* Pca2_1 HfO2:(Al,Y) with 3.12% Al and 3.12% Y on the cation sublattice and 1.56% charge-compensating V_O on the O sublattice, stress-free cell, one SQS of composition Hf30AlYO63, uniform +P to -P reversal, polar ↔ spacer layers: r2SCAN+rVV10 (remark: not checked against measurements; another path to the same state is lower) ΔE_sw (switching barrier) 83.9 meV per formula unit
* Pca2₁ ZrO2 with Al on 6.25% and W on 3.12% of the cation sites, zero stress, one Zr29Al2WO64 SQS supercell, coherent switching, oxygen moving across the cation planes, Pbcm pathway: r2SCAN meta-GGA (remark: not checked against measurements) ΔE_sw (switching barrier) 151.5 meV per formula unit, energy of the switched state relative to the initial state, with the dopant sites unchanged 5.4 meV per formula unit, ½ΔP on switching, c-axis component 85.0 μC cm⁻²
* polar orthorhombic (Pca21) Hf0.5Zr0.5O2 with Zn on 3.12% of the cation sites and compensating vacancies on 1.56% of the O sites, (001) film at +2% biaxial strain, one quasi-random Zr16Hf15ZnO63 cell, uniform polarization reversal with oxygen crossing the cation planes, through Pbcm: r2SCAN meta-GGA (remark: not checked against measurements) ΔE_sw (switching barrier) 167.4 meV per formula unit, energy of the switched state relative to the initial state, with the dopant sites unchanged 0.8 meV per formula unit, ½ΔP on switching, c-axis component 71.7 μC cm⁻²
* ferroelectric orthorhombic HfO2 (space group Pca21) with 3.12% of the anion sites occupied by N and 3.12% by F, Hf32O60N2F2 cell at zero stress, coherent polarization reversal along the Pbcm pathway, O ions moving across the cation planes: DFT-LDA (remark: not checked against measurements) ΔE_sw (switching barrier) 161.7 meV per formula unit, energy of the switched state relative to the initial state, with the dopant sites unchanged 11.2 meV per formula unit, ½ΔP on switching, c-axis component 66.4 μC cm⁻²
* Er-doped polar orthorhombic Hf0.5Zr0.5O2 (Pca2₁) with Er on 6.25% of cation sites and charge-compensating vacancies on 1.56% of O sites, (001) thin film, in-plane biaxial strain +2%, one Hf15Zr15Er2O63 quasirandom supercell, homogeneous ferroelectric switching along the polar/spacer layer-exchange path: r2SCAN meta-GGA (remark: not checked against measurements; probably an upper bound) ΔE_sw (switching barrier) 9.6 meV per formula unit
* Li/Hf co-substituted wurtzite AlN with cation-site fractions of 8.33% Li and 16.7% Hf, zero stress, one Al36Hf8Li4N48 SQS supercell, best unconstrained minimum-energy path found for switching 48 f.u.: DFT (PBEsol) (remark: not checked against measurements) ΔE_sw (switching barrier) 64.6 meV per formula unit
* polar orthorhombic (Pca21) Hf0.5Zr0.5O2, (101) film at +2% biaxial strain, one quasi-random Hf16Zr16O64 cell, uniform polarization reversal with the polar and spacer layers swapping roles: r2SCAN+rVV10 (remark: not checked against measurements; another path to the same state is lower) ΔE_sw (switching barrier) 82.2 meV per formula unit
* polar Pca2₁ ZrO2 with cation-site V and anion-site N fractions of 3.12% and 1.56% respectively, zero stress, one Zr31VO63N SQS supercell, best unconstrained minimum-energy path found for switching 32 f.u.: r2SCAN+rVV10 (remark: not checked against measurements) ΔE_sw (switching barrier) 29.6 meV per formula unit
* Pca2₁ ZrO2 with Al on 6.25% and Ta on 6.25% of the cation sites, (001) film, 0% biaxial strain, Zr28Al2Ta2O64 SQS cell, homogeneous polarization switching via the tetragonal phase: DFT (PBEsol) (remark: not checked against measurements) ΔE_sw (switching barrier) 29.2 meV per formula unit, energy of the switched state relative to the initial state, with the dopant sites unchanged 2.8 meV per formula unit, ½ΔP on switching, c-axis component 48.3 μC cm⁻²
* O-doped wurtzite Al0.75Sc0.25N with O on 6.25% of anion sites and charge-compensating vacancies on 2.08% of cation sites, (0001) film, biaxial strain ε = 0%, one Al35Sc12N45O3 quasirandom cell, lowest-lying unconstrained +P to −P path found, 48 f.u.: HSE06 on r2SCAN+rVV10 geometries (remark: not checked against measurements) ΔE_sw (switching barrier) 69.9 meV per formula unit
* polar orthorhombic (Pca21) HfO2 with S on 1.56% of the anion sites, zero stress, Hf32O63S supercell, homogeneous polarization switching via the tetragonal phase: r2SCAN+rVV10 (remark: not checked against measurements; the tetragonal structure is no minimum here, so the path may pass by others) ΔE_sw (switching barrier) 100.8 meV per formula unit, energy of the switched state relative to the initial state, with the dopant sites unchanged 0.1 meV per formula unit, ½ΔP on switching, c-axis component 55.9 μC cm⁻²
* polar orthorhombic (Pca21) Hf0.5Zr0.5O2 with Ta on 12.5% of the cation sites and N on 6.25% of the anion sites, stress-free, one quasi-random Hf14Zr14Ta4O60N4 cell, lowest unconstrained path found for polarization reversal in 32 formula units: DFT-LDA (remark: not checked against measurements) ΔE_sw (switching barrier) 55.0 meV per formula unit
* polar Pca2₁ ZrO2 with cation-site La and anion-site Cl fractions of 3.12% and 1.56% respectively, zero stress, one Zr31LaO63Cl SQS supercell, best unconstrained minimum-energy path found for switching 32 f.u.: DFT-LDA (remark: not checked against measurements; the saddle is unconfirmed) ΔE_sw (switching barrier) 47.9 meV per formula unit
* polar orthorhombic (Pca21) HfO2 with Y on 6.25% of the cation sites and compensating vacancies on 1.56% of the O sites, with the dopants filling adjacent cation planes in turn, normal to the polar phase's c axis, stress-free, Hf30Y2O63 cell, lowest unconstrained path found for polarization reversal in 32 formula units: r2SCAN meta-GGA (remark: not checked against measurements) ΔE_sw (switching barrier) 55.7 meV per formula unit
* Er-doped polar orthorhombic ZrO2 (Pca2₁) with Er on 6.25% of cation sites and charge-compensating vacancies on 1.56% of O sites, (001) film, 0% biaxial strain, Zr30Er2O63 SQS cell, homogeneous polarization switching via Pbcm with O crossing the cation planes: HSE06 on r2SCAN+rVV10 geometries (remark: not checked against measurements) ΔE_sw (switching barrier) 168.2 meV per formula unit
* polar orthorhombic (Pca21) HfO2 with Y on 3.12% of the cation sites and V on 3.12% of the cation sites, stress-free, one quasi-random Hf30YVO64 cell, uniform polarization reversal through the tetragonal structure: r2SCAN meta-GGA (remark: not checked against measurements; the tetragonal structure is distorted) ΔE_sw (switching barrier) 52.8 meV per formula unit, energy of the switched state relative to the initial state, with the dopant sites unchanged -4.8 meV per formula unit, ½ΔP on switching, c-axis component 46.9 μC cm⁻²
* vacancy-compensated ZrO2:Al (space group Pca21, 6.25 at.% Al on a cation basis, 1.56% of O sites empty, dopants filling neighboring cation planes ⊥ c in turn), stress-free conditions, Zr30Al2O63 computational cell, 32 formula units reversing polarization by the lowest-barrier unconstrained path located: HSE06 on r2SCAN+rVV10 geometries (remark: not checked against measurements) ΔE_sw (switching barrier) 26.7 meV per formula unit
* Be/Ge co-substituted wurtzite AlN with cation-site fractions of 8.33% Be and 8.33% Ge, zero stress, single Al40Be4Ge4N48 SQS, homogeneous polarization switching via the nonpolar h-BN-like phase: HSE06 on r2SCAN+rVV10 geometries (remark: not checked against measurements) ΔE_sw (switching barrier) 255.0 meV per formula unit
* polar orthorhombic (Pca21) HfO2 with Er on 6.25% of the cation sites and compensating vacancies on 1.56% of the O sites, (111) film at +2% biaxial strain, one quasi-random Hf30Er2O63 cell, uniform polarization reversal with oxygen crossing the cation planes, through Pbcm: r2SCAN+rVV10 (remark: not checked against measurements) ΔE_sw (switching barrier) 176.3 meV per formula unit, energy of the switched state relative to the initial state, with the dopant sites unchanged -2.6 meV per formula unit, ½ΔP on switching, c-axis component 70.5 μC cm⁻², out-of-plane P_s 40.1 μC cm⁻²
* Ca-doped polar orthorhombic HfO2 (Pca2₁) with Ca on 6.25% of cation sites and charge-compensating vacancies on 3.12% of O sites, (111) film, -2% biaxial strain, Hf30Ca2O62 SQS cell, homogeneous polarization switching via Pbcm with O crossing the cation planes: DFT-LDA (remark: not checked against measurements) ΔE_sw (switching barrier) 140.2 meV per formula unit, energy of the switched state relative to the initial state, with the dopant sites unchanged 1.1 meV per formula unit, ½ΔP on switching, c-axis component 63.8 μC cm⁻²
* Ba-doped polar orthorhombic HfO2 (Pca2₁) with Ba on 6.25% of cation sites and charge-compensating vacancies on 3.12% of O sites, (111) film, biaxial strain ε = 0%, one Hf30Ba2O62 quasirandom cell, lowest-lying unconstrained +P to −P path found, 32 f.u.: r2SCAN+rVV10 (remark: not checked against measurements) ΔE_sw (switching barrier) 25.0 meV per formula unit
* polar o-Hf0.75Zr0.25O2 with 6.25% of the cations replaced by Ti, zero stress, one Hf23Zr7Ti2O64 SQS supercell, coherent switching, oxygen moving across the cation planes, Pbcm pathway: r2SCAN meta-GGA (remark: not checked against measurements) ΔE_sw (switching barrier) 157.4 meV per formula unit, energy of the switched state relative to the initial state, with the dopant sites unchanged -0.3 meV per formula unit, ½ΔP on switching, c-axis component 70.5 μC cm⁻²
* polar orthorhombic (Pca21) Hf0.25Zr0.75O2 with Ge on 3.12% of the cation sites, stress-free, one quasi-random Zr24Hf7GeO64 cell, uniform polarization reversal through the tetragonal structure: DFT-LDA (remark: not checked against measurements) ΔE_sw (switching barrier) 30.0 meV per formula unit, energy of the switched state relative to the initial state, with the dopant sites unchanged 0.2 meV per formula unit, ½ΔP on switching, c-axis component 52.6 μC cm⁻²
* polar o-HfO2 with 12.5% of the cations replaced by Ce, (001) thin film, in-plane biaxial strain +2%, one Hf28Ce4O64 quasirandom supercell, homogeneous ferroelectric switching along the polar/spacer layer-exchange path: HSE06 on r2SCAN+rVV10 geometries (remark: not checked against measurements; the path passes a structure below both polar states; may be too low, as this method's own top may lie elsewhere) ΔE_sw (switching barrier) 9.5 meV per formula unit
* Ca-doped polar orthorhombic ZrO2 (Pca2₁) with Ca on 6.25% of cation sites and charge-compensating vacancies on 3.12% of O sites, (001) film, biaxial strain ε = +2%, one Zr30Ca2O62 quasirandom cell, lowest-lying unconstrained +P to −P path found, 32 f.u.: DFT (PBEsol) (remark: not checked against measurements; the polar phase is strongly distorted; its saddle is one of uniform reversal) ΔE_sw (switching barrier) 20.5 meV per formula unit
* Be/Ti co-substituted wurtzite GaN with cation-site fractions of 12.5% Be and 12.5% Ti, zero stress, one Ga36Be6Ti6N48 SQS supercell, best unconstrained minimum-energy path found for switching 48 f.u.: r2SCAN meta-GGA (remark: not checked against measurements) ΔE_sw (switching barrier) 86.5 meV per formula unit
* Pca2₁ Hf0.5Zr0.5O2 with Y on 12.5% and Mo on 6.25% of the cation sites, stress-free cell, one SQS of composition Hf13Zr13Y4Mo2O64, uniform +P to -P reversal, polar ↔ spacer layers: r2SCAN meta-GGA (remark: not checked against measurements) ΔE_sw (switching barrier) 22.1 meV per formula unit, energy of the switched state relative to the initial state, with the dopant sites unchanged 4.0 meV per formula unit, ½ΔP on switching, c-axis component 43.8 μC cm⁻²
* polar orthorhombic (Pca21) HfO2 with Nd on 6.25% of the cation sites and compensating vacancies on 1.56% of the O sites, (001) film at 0% biaxial strain, one quasi-random Hf30Nd2O63 cell, uniform polarization reversal through the tetragonal structure: r2SCAN+rVV10 (remark: not checked against measurements; the tetragonal structure is distorted) ΔE_sw (switching barrier) 68.7 meV per formula unit, energy of the switched state relative to the initial state, with the dopant sites unchanged 35.9 meV per formula unit, ½ΔP on switching, c-axis component 48.4 μC cm⁻²
* Ba-doped polar orthorhombic Hf0.5Zr0.5O2 (Pca2₁) with Ba on 3.12% of cation sites and charge-compensating vacancies on 1.56% of O sites, (001) film, 0% biaxial strain, Zr16Hf15BaO63 SQS cell, homogeneous polarization switching via Pbcm with O crossing the cation planes: HSE06 on r2SCAN+rVV10 geometries (remark: not checked against measurements) ΔE_sw (switching barrier) 174.2 meV per formula unit
* Al-doped polar orthorhombic ZrO2 (Pca2₁) with Al on 12.5% of cation sites and charge-compensating vacancies on 3.12% of O sites, (111) film, biaxial strain ε = +2%, one Zr28Al4O62 quasirandom cell, lowest-lying unconstrained +P to −P path found, 32 f.u.: r2SCAN meta-GGA (remark: not checked against measurements; the polar phase is strongly distorted) ΔE_sw (switching barrier) 70.3 meV per formula unit
* w-ZnO:Ca with Ca at 8.33% of cation sites, (0001) film, biaxial strain ε = 0%, one Zn44Ca4O48 quasirandom cell, lowest-lying unconstrained +P to −P path found, 48 f.u.: HSE06 on r2SCAN+rVV10 geometries (remark: not checked against measurements) ΔE_sw (switching barrier) 50.6 meV per formula unit
* polar orthorhombic (Pca21) HfO2 with Eu on 6.25% of the cation sites and compensating vacancies on 1.56% of the O sites, stress-free, one quasi-random Hf30Eu2O63 cell, uniform polarization reversal through the tetragonal structure: HSE06 on r2SCAN+rVV10 geometries (remark: not checked against measurements; the tetragonal structure is distorted) ΔE_sw (switching barrier) 65.0 meV per formula unit